[DFT-PBEsol] Pt2Ni3TiAl6 in Amm2: mean atomic volume = 13.4 Å^3/atom